Simulation summary

[RS-DDH] ZnTe (P3m1): computed direct gap Eg,dir = 2.067 eV [observed: ZnTe (F-43m): band gap = 2.28 eV (298 K)]
[GW (G₀W₀@HSE06)] PbSrBa2Se4 (P2/m), biaxially strained by +2.25% in the (001) plane: computed direct gap Eg,dir = 3.253 eV
[HLE16] ordered Ga0.625Al0.375Te0.125Se0.875 (P3m1), biaxially strained by -0.75% in the (0001) plane: computed direct gap Eg,dir = 1.122 eV
[r2SCAN+rVV10] AlSiSe (R-3m), keeping the AlSiS lattice: computed direct gap Eg,dir = 2.521 eV
[evGW0@r2SCAN] Ca2As2O7 (C2/m), on the lattice of Ca2Ta2O7: computed direct gap Eg,dir = 6.308 eV
[LDA] lanthanum oxide (R-3): computed direct gap Eg,dir = 3.643 eV [observed: La2O3 (C-form, Ia-3): optical gap = 5.6 eV (film, onset of strong absorption, UV absorption edge)]
[HISS] ordered Al0.6Ga0.4Sb0.4As0.6 (Cm), biaxially strained by -1% in the (001) plane: computed direct gap Eg,dir = 1.932 eV, strain energy Es = 2.144 meV/atom, avg. in-plane stress (+ = tension) = -1.400 GPa
[r2SCAN] TlAgNa2Br3Cl3 (P1) (remark: doubtful: the cell may not be fully relaxed): computed direct gap Eg,dir = 0.854 eV